Simulation summary

D022 InPd3, substitutional Ti on the In site, 1 in 8
functional: r2SCAN meta-GGA
density of states within about 0.4 eV of the Fermi level: 0.462 states/eV per atom

ZnHgSSe (P2221, #17), (110) slab, 4.1 Å film
functional: DFT (PBEsol)
surface energy: 0.2 J/m2